DFT results

Task: estimate the WC result for LuTi₂Al₄ in I4/mmm, #139.
Answer: N(E) within ~0.4 eV of EF 0.917 states/eV per atom

Task: estimate the r2SCAN+rVV10 result for V₂CrMoPt₈ in Fmmm, #69 (remark: not the ground state; doubtful).
Answer: N(E) within ~0.4 eV of EF 0.689 states/eV per atom, spin polarization ratio near the Fermi energy 10.69 % and largest local magnetic moment (spin contribution) 2.768 μB

Q: What does optB88-vdW give for NbW₂Mo₉ in Immm, #71 (under biaxial strain of +1.5% in the (010) plane)?
A: The N(E) within ~0.4 eV of EF is 0.615 states/eV per atom.

Q: What does r2SCAN+rVV10 give for Si₂Te₃ in P3̄1m, #162?
A: The N(E) within ~0.4 eV of EF is 0.292 states/eV per atom and the maximum zone-centre phonon frequency ω_max of the modelled cell is 491.8 cm-1.

Task: estimate the vdW-DF3-opt1 result for Zn₃Ga in P1̄, #2.
Answer: N(E) within ~0.4 eV of EF 0.270 states/eV per atom

Q: What does DFT-r2SCAN give for Mg₄Mn₄Sn₂SiGe in Imm2, #44?
A: The N(E) within ~0.4 eV of EF is 0.461 states/eV per atom, the spin polarization ratio near the Fermi energy is -20.73 %, the maximum zone-centre phonon frequency ω_max of the modelled cell is 288.1 cm-1, the largest local magnetic moment (spin contribution) is 3.700 μB and the excess enthalpy over a mechanical mixture of I4mm Mg₄Mn₄Si₃Ge and I4mm Mg₄Mn₄Sn₃Ge is 17.84 meV atom⁻¹.

Q: What does DFT-HSE06 give for SrCaMnSeO₆ in I4̄, #82 (remark: not the ground state)?
A: The N(E) within ~0.4 eV of EF is 0.035 states/eV per atom, the spin polarization ratio near the Fermi energy is 86.02 % and the largest local magnetic moment (spin contribution) is 2.940 μB.

Task: estimate the r2SCAN+rVV10 result for Ti10CdIn in C2/m.
Answer: N(E) within ~0.4 eV of EF 1.210 states/eV per atom

Q: What does MS1 give for CrPt₂Ni in P4/mmm, #123?
A: The N(E) within ~0.4 eV of EF is 0.808 states/eV per atom, the spin polarization ratio near the Fermi energy is 25.16 % and the largest local magnetic moment (spin contribution) is 2.918 μB.

Task: estimate the HSEsol result for K₂AuBrCl₃ in Amm2, #38 (remark: doubtful: a missing or small moment may come from starting with too little spin, or none).
Answer: N(E) within ~0.4 eV of EF 0.298 states/eV per atom

Q: What does DFT-r2SCAN give for Au in I4/mmm, #139 (remark: doubtful: it relaxed to a cell whose proportions differ from the given one's by over 8%)?
A: The N(E) within ~0.4 eV of EF is 0.266 states/eV per atom, the orientationally averaged unscreened plasma frequency is 9.212 eV and the orientationally averaged ρλ figure of merit is 8.542 10⁻¹⁶ Ω m².
In the lab, Au (Fm-3m) shows a plasma energy of 9 eV.

Task: estimate the TM result for Mn₆GaSn₂Si₃ in Cmmm, #65 (at 16 GPa) (remark: doubtful).
Answer: N(E) within ~0.4 eV of EF 0.843 states/eV per atom, spin polarization ratio near the Fermi energy 12.20 % and largest local magnetic moment (spin contribution) 1.658 μB

Task: estimate the DFT-PBEsol result for La4Zn4Ge2InSn in Imm2.
Answer: N(E) within ~0.4 eV of EF 0.737 states/eV per atom and maximum zone-centre phonon frequency ω_max of the modelled cell 235.2 cm-1

Task: estimate the DFT-PBEsol result for PdRu₇Si₄ in I4̄2m, #121 (keeping the PdPt₇Si₄ lattice).
Answer: N(E) within ~0.4 eV of EF 1.191 states/eV per atom

Q: What does r2SCAN+SOC give for PtRhB2 in F222?
A: The N(E) within ~0.4 eV of EF is 0.459 states/eV per atom.

Q: What does BEEF-vdW give for Ca₂Co₄B₄ON in Cmmm, #65?
A: The N(E) within ~0.4 eV of EF is 0.572 states/eV per atom.